Computed values

Q: What does DFT-r2SCAN give for ordered Mg0.8Zn0.2S (space group I4/m)?
A: The volume is 17.3 Å³ per atom.